First-principles data

Al4B6O15 (R3), (10-10) surface by r²SCAN → surface energy 1.34 J/m2
W₃S₄ (#148) by r²SCAN → volume 19.2 Å³/atom
Cd3Zn5Br16 (P2/m), (20-1) surface by r²SCAN+rVV10 → surface energy 0.20 J/m2
Cu6ZnGe2 (P-62m), (10-10) surface by r²SCAN → surface energy 0.98 J/m2
BaSn3S4 (Pm) by Boltzmann equation in r²SCAN+rVV10 → share of the lattice thermal conductivity that is tunnelling between modes at 300 K by the Boltzmann equation in r2SCAN 13.69 %, ratio of the best direction's lattice thermal conductivity to the worst's at 300 K by the Boltzmann equation in r2SCAN 1.74, lattice thermal conductivity in its worst direction at 300 K by the Boltzmann equation in r2SCAN 0.90 W/(m K), mean width of the phonons, as a share of their frequency, at 300 K by the Boltzmann equation in r2SCAN 5.37 %, mean lattice thermal conductivity at 300 K by the Boltzmann equation in r2SCAN 1.16 W/(m K)
HfAs₂S₂ (#166) by r²SCAN+rVV10 → formation energy -1.08 eV/atom
Ni3CuSi4 (Pm) by r²SCAN → bulk modulus 161 GPa
AlF₃ (#63) by Boltzmann equation in r²SCAN → share of the lattice thermal conductivity that is tunnelling between modes in r2SCAN at 300 K 9.00 %, ratio of the best direction's lattice thermal conductivity to the worst's at 300 K by the Boltzmann equation in r2SCAN 1.54, lattice thermal conductivity in its worst direction at 300 K by the Boltzmann equation in r2SCAN 8.71 W/(m K), mean width of the phonons, as a share of their frequency, in r2SCAN at 300 K 1.2 %, mean lattice thermal conductivity at 300 K by the Boltzmann equation in r2SCAN 10.73 W/(m K) [lab value: AlF3 (phase not stated): thermal conductivity 0.31 W/(m K) (cross-plane, 0.194-0.544 um film on sapphire)]
In2AsSe (P4/mmm) by r²SCAN → resistivity at 300 K of a square wire 8 nm wide in r2SCAN, with any correction for spin-orbit coupling 23.0 μΩ cm, Drude lifetime of the electrons at 300 K in r2SCAN, with any correction for spin-orbit coupling 9.4 fs, phonon-limited resistivity at 77 K by Ziman's formula in r2SCAN, with any correction for spin-orbit coupling 2.61 μΩ cm, plasma energy in r2SCAN, with any correction for spin-orbit coupling 6.04 eV, rise of the phonon-limited resistivity with temperature at 300 K in r2SCAN, with any correction for spin-orbit coupling 0.350 % per K, ratio of the highest to the lowest resistivity by direction in r2SCAN, with any correction for spin-orbit coupling 1.12
β-HgS (#216) by r²SCAN+rVV10 → formation energy -0.20 eV/atom [lab value: formation enthalpy -53.6 kJ/mol (metacinnabar, 298.15 K)]
HfNb₂O₇ (#15) by HSE → magnetic moment 0.00 μB/atom
Al₂TiO₅ (#2), temperature: 300 by HSE → lattice thermal conductivity along c at 300 K by the Boltzmann equation in HSE06 13.28 W/(m K) [lab value: Al2TiO5 (tialite, Cmcm): thermal conductivity 2 W/(m K) (ceramic, sintered at 1500 C, density only 2.9-3.0 g/cm3)]